Computed values

compound; symmetry; case; theory; remark; result; lab value
CaSr₂Na₃AsSb₂; Amm2; -; r²SCAN; -; conduction-band effective mass 0.26 mₑ; -
wurtzite-stannite CZSiS; -; +0.75% axial strain in the [001] direction; RS-DDH; -; theoretical band gap E_g 2.66 eV; unstrained Cu2ZnSiS4 (orthorhombic wurtz-stannite, Pmn21): optical gap = 3.25 eV (optical band edge)
lithium fluorosulfate; C2/m; -1.5% isotropic strain within the (001) plane; r2SCAN+D3(BJ); -; theoretical lowest direct band-gap energy E_dir 6.948 eV; -
dilithium oxide; Pnma; -; r2SCAN+D3(BJ)-ATM; -; ε(0) 12.5; Li2O (Fm-3m): static permittivity = 8.8 (polycrystal, 298 K)
B2 GaCo; Pm3̄m; -; WC; -; "DOS near E_F (about ±0.2 eV) 0.736 states/eV per atom; average electron speed at the Fermi level 2.615 10⁵ m/s"; -
AlInSb₂; I4̄2d; -; r²SCAN; -; ΔE relative to P4̄m2 -10.38 meV per atom; -
AlTlLi₂Se₄; I4̄; -3% isotropic strain within the (001) plane; MS2; -; "E_strained − E_unstrained 5.878 meV per atom; mean in-plane stress (negative in compression) -1.277 GPa"; -
SiGe; Iba2; -; PBEsol; "metallic, and in good metals electrons carry most of the heat; the lattice part leaves out scattering by electrons, so may be too high"; "lowest optical-branch frequency at the BZ center (negative for an imaginary mode) 94.86 cm⁻¹; orientation-averaged phonon thermal conductivity at 300 K 7.540 W/m-K; direction-averaged lattice contribution to the thermal conductivity at 300 K with every element isotopically pure 7.871 W/m-K"; -